When As1 Ba1 Cu1 [P-6m2] is calculated with HSE06 hybrid DFT, the optical permittivity ε_opt is 10.3, the index of refraction is 3.21, the linear birefringence is 0.462, the below-bandgap Fresnel reflectance is 0.276 and the electronic part of the polarisability (αel) is 13.3 Å³ per formula unit.
When MgNb2O6 [P42/mnm] is calculated with HSE06 hybrid DFT, the optical permittivity ε_opt is 4.94, the index of refraction is 2.22, the linear birefringence is 0.098, the below-bandgap Fresnel reflectance is 0.144 and the electronic part of the polarisability (αel) is 13.9 Å³ per formula unit.
We ran r2SCAN meta-GGA on half-Heusler DyNiSb and found that its optical permittivity ε_opt is 16.8, its phonon contribution to the static permittivity is 2.97, its index of refraction is 4.10, its linear birefringence is 0.000, its below-bandgap Fresnel reflectance is 0.369 and its electronic part of the polarisability (αel) is 12.6 Å³ per formula unit.
When Li1 O6 Os1 Sm2 [P21/c] is calculated with r²SCAN and HSE06, the optical permittivity ε_opt is 4.62, the phonon contribution to the static permittivity is 13.6, the index of refraction is 2.15, the linear birefringence is 0.072, the below-bandgap Fresnel reflectance is 0.133 and the electronic part of the polarisability (αel) is 15.5 Å³ per formula unit.